Computed values

Formula	Space group	System	Method	Remark	Result
monoclinic ZrO2	P2_1/c	N_O–Ti_Zr center, charge +2, spin 1/2, on the O site with 3 Zr at a mean 2.09 Å, about C1 symmetry, nucleus: O with 3 Zr at 2.05 to 2.14 Å, 2.83 Å from the atom with the most spin	r2SCAN on HSE06 geometries	-	eQV_zz/h at the ¹⁷O nucleus -0.72 MHz; spin density integrated over the atom's Voronoi cell 0.017 electrons
monoclinic HfO2	P2_1/c	Si_Hf–N_i center, charge +2, spin 1/2, about C1 symmetry, nucleus: O with 3 Hf at 2.05 to 2.13 Å, 2.51 Å from the atom with the most spin	PBEsol on HSE06 geometries	the sign means little, as η is near 1	eQV_zz/h at the ¹⁷O nucleus 0.51 MHz